Crystal  Symmetry  Method  Result
MoPd12Sn3  P4/mmm  r²SCAN+SOC  magnetocrystalline anisotropy energy per unit volume 0.18 MJ/m³; magnetocrystalline anisotropy energy 0.28 meV per magnetic atom; μ₀M_spin 0.06 T
RbCaUCl₆  P3̄1c  r²SCAN+U shifted to the HSE06 gap  absorption threshold for vertical transitions at α = 1 μm⁻¹ 3.37 eV; calculated optical absorption onset relative to Eg 0.00 eV; absorption threshold for vertical transitions at α = 10 μm⁻¹ 3.71 eV; α_direct at λ = 589 nm 0.00 per μm; limiting efficiency of a 0.5-micrometre-thick solar cell based on the direct absorption spectrum 1.5 %